Computed values

DFT-PBEsol run on Al2Fe8Si in C2/m finished: calculated E_gap = 0.00 eV
HISS run on La4As2TeS (110) surface in Imma, d_slab = 6.1 Å finished: calculated E_gap = 0.00 eV
DFT-PBEsol run on YSc2N3 in Pmmn finished: calculated E_gap = 0.00 eV
WC run on CrTa5 in Cmmm finished: calculated E_gap = 0.00 eV
DFT-r2SCAN run on Mg2Cd3STe4 in Imm2, (100) surface, 6.7 Å film finished: calculated E_gap = 2.42 eV
DFT-HSE06 run on Ge2HfTiO6 (11-20) surface in R3m, d_slab = 8.4 Å finished: calculated E_gap = 2.32 eV
DFT (LDA) run on SrCaAg2O4 in P-1 finished: calculated E_gap = 0.34 eV
DFT-r2SCAN run on RuAsSe (001) surface in P21/c, d_slab = 14.1 Å finished: calculated E_gap = 0.00 eV